Simulation summary

Crystal & Symmetry & Case & Method & Remark & Result \\
\hline
amorphous In-Zn oxide (In:Zn = 1:3) & - & Zn atom (bonded to 5 O; 3.37 Å from the defect) at an O vacancy holding one H (charge -1; as H on metal; the missing O was bonded to 3 In and 1 Zn; nearest metals In at 1.6 Å, In at 2.0 Å, Zn at 2.3 Å, In at 2.7 Å and In at 3.6 Å) & LAK on r2SCAN geometries & such values missed their lab check; a learned potential made the glass; it may ionize in a larger cell; metals trap two of the electrons, and in HSE06 such forms are almost never as stable as charge +1 & quadrupole coupling C_Q of ⁶⁷Zn 22.6 MHz \\
RhSi & P2₁3, no. 198 & B20 structure, (001)[100] slip system sheared, remaining stresses relaxed & r2SCAN & - & strain energy (at 1.4% shear strain) 0.8 meV/atom; strain energy (at 3.5% shear strain) 5.0 meV/atom; strain energy (at 7% shear strain) 19.8 meV/atom; strain energy (at 10.5% shear strain) 43.5 meV/atom; strain energy (at 14% shear strain) 74.3 meV/atom; strain energy (at 15.8% shear strain) 91.2 meV/atom \\
4H-SiC & P6₃mc, no. 186 & nearest-neighbor Cl_C–Sc_Si pair, 4H polytype, charge +1, spin 1/2, on the quasi-cubic site of C and the quasi-cubic site of Si, about Cs symmetry, nucleus: Sc with 4 C at 2.06 to 2.36 Å and 1 Cl at 2.49 Å, part of the defect, 4.11 Å from the atom with the most spin & DD-PBE0 on HSE06 geometries & not checked against measurements & quadrupole coupling eQVzz/h of ⁴⁵Sc -43.9 MHz \\
SiO₂ (amorphous, free surface OH: 1.4 nm⁻²) & - & etch step (*O)2Si(OH)2 + H2O(g) → (*O)Si(OH)3 + *OH (H2O breaking the Si-O back bond, with a neighbouring group of the surface as the proton's relay; once the site has reacted with 1 H2O), reacting Si initially has O nearest neighbors at 1.61, 1.62, 1.63 and 1.63 Å and loses its bond to the one at 1.63 Å, 1.45 nm² cell & HSE06-D3(BJ)//r2SCAN+rVV10 & not checked against measurements; one patch of a glass that a learned potential made; one site of one small amorphous model; the surface is metastable, as it has a lower form & adsorption energy before reaction (negative if bound) -0.58 eV; reaction energy (from the separated reactants to the product) -0.19 eV; reaction energy (from the separated reactants to the product, at the best site found) -0.42 eV \\